{"formula": "F₆MnRe", "sg": "P2/c, monoclinic", "xc": "r2SCAN+U", "ΔE_f [eV per atom]": -2.6}
{"formula": "Ga₃N₅W", "sg": "P2₁, monoclinic", "xc": "DFT (r2SCAN)", "ΔE_f [eV per atom]": -0.4}
{"formula": "Ag₂As₄Fe₃Hf", "sg": "P2₁/m, monoclinic", "xc": "r2SCAN+rVV10", "ΔE_f [eV per atom]": -0.2}
{"formula": "BaCo4N2", "sg": "Immm", "xc": "DFT (r2SCAN)", "ΔE_f [eV per atom]": 0.0}
{"formula": "AlO₄P", "sg": "I4̄3m, cubic", "xc": "DFT (r2SCAN)", "ΔE_f [eV per atom]": -2.8, "experiment": "AlO4P (berlinite, hexagonal, P3121): formation enthalpy -1734 kJ/mol (298 K)"}
{"formula": "Zr2CrAg", "sg": "Fm-3m", "xc": "DFT (r2SCAN)", "ΔE_f [eV per atom]": 0.1}
{"formula": "Ti4Mn4N", "sg": "R-3m", "xc": "DFT (r2SCAN)", "ΔE_f [eV per atom]": -0.5}
{"formula": "SbSe2", "sg": "P-3m1", "case": "no spin", "xc": "r2SCAN+rVV10", "ΔE_f [eV per atom]": -0.2}